First-principles data

Q: What does r²SCAN give for dhcp Pd?
A: The density is 11.78 g/cm³, the mean distance to the nearest neighbour is 2.758 Å, the lattice constant a is 2.758 Å, the lattice constant c is 9.113 Å and the shortest distance from Pd to another atom is 2.758 Å.
In the lab, Pd (Fm-3m) shows a density of 11.9 g/cm³ (native mineral).

Task: estimate the PET-OMAD-S+D3(BJ) (machine-learned potential) result for ZnAl2SnN4 (I-4).
Answer: elastic constant C44 122.7 GPa, Poisson's ratio (Hill average) 0.294, longitudinal speed of sound in a polycrystal 7.399 km/s, transverse speed of sound in a polycrystal 3.996 km/s and elastic Debye temperature 586.4 K

Q: What does r²SCAN+SOC give for Hf4AgN2S (P-6m2)?
A: The density of states within about 0.2 eV of the Fermi level is 0.406 states/eV per atom.

Task: estimate the r²SCAN result for YTi2N3 (I4/mmm) (at 3 GPa).
Answer: volume 11.1 Å³/atom

Task: estimate the HSE06 result for ZnCdAl2As2O2 (P21).
Answer: computed band gap 1.24 eV

Q: What does PBEsol+D3(BJ) give for BeS (P-3m1) (remark: without LO-TO splitting)?
A: The highest zone-center phonon frequency is 611 cm-1.

Task: estimate the r²SCAN-L result for TiAg3 (P63/mmc) (+1% biaxial strain in the (0001) plane) (remark: doubtful).
Answer: mean in-plane stress, positive in tension 1.834 GPa

Q: What does LDA give for Hg2CdZnTe4 (I-4)?
A: The volume is 32.0 Å³/atom.

Q: What does PET-MAD-S 1.6 (machine-learned potential) give for Zr4CN3 (R-3m) (at 6 GPa)?
A: The volume is 12.1 Å³/atom.

Q: What does GGA-PBEsol give for Lu2Nb2S3O5 (P1) (remark: doubtful: the cell and its end members may not have kept one structure)?
A: The energy of mixing from LuNbO4 and LuNbS4 in the C2/c structure is 112.1 meV/atom.

Task: estimate the PET-OMat-S (machine-learned potential) result for Nb2AuC (P63/mmc).
Answer: elastic constant C44 64.01 GPa, Poisson's ratio (Hill average) 0.331, longitudinal speed of sound in a polycrystal 4.963 km/s, transverse speed of sound in a polycrystal 2.496 km/s and elastic Debye temperature 335.8 K

Task: estimate the LDA+SOC result for L10 NiFe (P4/mmm) (+1.5% biaxial strain in the (110) plane, other dimensions held).
Answer: density of states within about 0.2 eV of the Fermi level 0.735 states/eV per atom, largest spin moment on one atom 2.565 μB and largest orbital moment on one atom, in size 0.060 μB
In the lab, unstrained Fe0.5Ni0.5 (alloy, Fm-3m) shows an ordered moment of 2.54 μB (single crystal, for Fe, 300 K, disordered, neutron scattering).